WMo3S2Te6 [No. 187], sulfur-site iodine, 1 of 6 replaced
functional: GGA-PBE
remark: doubtful
total spin moment ms of the cell: 0.000 Bohr magnetons
largest local spin magnetic moment μ_spin: 0.000 Bohr magnetons

ZrTiNb2B8 [No. 65]
functional: GGA-PBE
atomic volume: 9.3 Å^3/atom